Computed values

| Formula | Case | Theory | Remark | Stable charge state at the VBM of amorphous Al2O3 [e] | Stable defect charge for the Fermi level at the bottom of the conduction band of amorphous Al2O3 [e] |
|---|---|---|---|---|---|
| an O vacancy with added H and F near the interface of amorphous Al2O3 on amorphous SiO2 | 1.2 Å into the amorphous Al2O3 from interface 1 | HSE | one site in one model; shallow levels aren't counted; includes a wider rearrangement of the stack | 2 | 0.00 |